## (100)-oriented AuLaSb2 surface (P4/nmm)
r²SCAN+rVV10 results
surface energy: 0.99 J/m2

## (0001)-oriented CdCl2-type cadmium(II) bromide surface
r²SCAN+rVV10 results
surface energy: 0.10 J/m2

## PbGeS2 (P1)
r²SCAN+rVV10 results
density: 5.92 g/cm³
cohesive energy: 3.80 eV/atom

## ReMn2Ir3 (P4/mmm)
r2SCAN results
density: 17.40 g/cm³
cohesive energy: 6.20 eV/atom
states at Fermi level: 0.602 per eV per atom